With LDA, we obtain for the (11-20) surface of C2 Hf1 Ti1 (space group No. 166) (6.3 Å film) a work function of 3.66 eV.

With r2SCAN, we obtain for Ge1 O4 Si1 (space group No. 4) a ΔEf of -2.39 eV atom⁻¹.

With PBE, we obtain for the (010) surface of Pb5 S3 Se2 (space group No. 71) (9.2 Å film) a specific surface energy of 0.21 J m⁻².

With PBE+U, we obtain for O3-NaCrO2 (space group No. 166) (remark: not the ground state) a maximum spin magnetic moment on a single atom of 3.015 μB.